Q: What does hybrid DFT (HSE06) give for Al₂KNaPo₃Te (C2, no. 5)?
A: The theoretical band gap is 1.83 eV.